Computed values

Crystal & Space group & Method & Remark & Heat of formation [eV atom⁻¹] \\
\hline
Sn₂Ti & I4/mmm & HSE & doubtful: it includes the strain energy of another functional's geometry & -0.1 \\
Cu₆PtCo₅ & P6̄2m & GGA-PBEsol & - & 0.1 \\